DFT results

4H-CSi in P6_3mc, C-site Sr, on the 2a site with 4 Si neighbours at a mean 1.89 Å
functional: DD-RSH-CAM
remark: a lower state may be missing
emission width at 300 K (electron capture at charge +3): 0.33 eV